[DFT (PBEsol)] orthorhombic NaCuO2 in Cmcm, neutral Na self-interstitial (Na_i), 32-atom cell: maximum change in position of a host atom = 0.395 Å
[DFT (PBEsol)] Ga3PAs2 in P3m1, neutral Ga interstitial, 24-atom cell: maximum change in position of a host atom = 2.350 Å
[DFT (PBEsol)] face-centered cubic Pt, neutral interstitial B (B_i), 27-atom cell: maximum change in position of a host atom = 0.096 Å
[DFT (PBEsol)] hexagonal TaSiC2 in P63mc, neutral Si self-interstitial (Si_i), 32-atom cell: maximum change in position of a host atom = 0.235 Å
[DFT (PBE)] B1 CaTe, neutral interstitial Cu (Cu_i), 32-atom cell: maximum change in position of a host atom = 0.203 Å
[DFT (PBEsol)] hexagonal La2O2S in P-3m1, neutral H interstitial, 30-atom cell: maximum change in position of a host atom = 0.035 Å
[DFT (PBEsol)] B20 CoSi, neutral interstitial N (N_i), 32-atom cell: maximum change in position of a host atom = 0.394 Å
[DFT (PBE)] CdZnO2 in Pmm2, neutral O interstitial, under +1% of biaxial strain in the (100) plane (on the ordered crystal's own axes), 32-atom cell: maximum change in position of a host atom = 0.833 Å
[DFT (PBEsol)] InAl3NAs3 in Cm, neutral Al vacancy (site 1 of 2), 32-atom cell: maximum change in position of a host atom = 0.425 Å
[DFT (PBE)] orthorhombic Sr2CuO3 in Immm, neutral Sr self-interstitial (Sr_i), 30-atom cell: maximum change in position of a host atom = 1.157 Å
[DFT (PBEsol)] WN in P63mc, neutral C interstitial, 36-atom cell: maximum change in position of a host atom = 1.459 Å
[DFT (PBEsol)] hexagonal Re2N in P63/mmc, neutral N self-interstitial (N_i), 24-atom cell: maximum change in position of a host atom = 0.147 Å
[DFT (PBE)] hexagonal SrIn2P2 in P63/mmc, neutral interstitial Li (Li_i), 30-atom cell: maximum change in position of a host atom = 0.113 Å
[DFT (PBE)] monoclinic GeSi5N8 in Pm, neutral Si self-interstitial (Si_i), 28-atom cell: maximum change in position of a host atom = 1.094 Å
[DFT (PBEsol)] monoclinic LuScSi2O7 in C2, neutral Lu self-interstitial (Lu_i), 33-atom cell: maximum change in position of a host atom = 0.857 Å
[r2SCAN meta-GGA] rhombohedral MnO in R-3m, neutral O self-interstitial (O_i), 28-atom cell: maximum change in position of a host atom = 0.569 Å